Calculated properties

compound	system	theory	remark	effective long-range hopping barrier with the deepest site as energy zero, charge +2 [eV]
an O vacancy in amorphous InGaZnO4 (cooled at 3 K/ps)	168-atom sample no. 1	DD-PBE0	a learned potential made the glass; not checked against measurements; the highest saddle's energy is only estimated	1.60